- hexagonal RbAlPH(11-20) surface (P6<sub>3</sub>mc, hexagonal), 4.0 Å thick layer: HSE06 electron affinity 1.08 eV
- Ba2SrB2O6 (C2/m), (100) surface, 8.5 Å film: r2SCAN+D3(BJ) electron affinity 0.67 eV
- trigonal HfTi<sub>2</sub>SiC<sub>4</sub>(11-20) surface (P3m1, trigonal), 5.0 Å thick layer: r²SCAN electron affinity 3.29 eV
- CsAgBr2 (P4/nmm), (001) surface, 10.1 Å film: MS-B86bl electron affinity 2.60 eV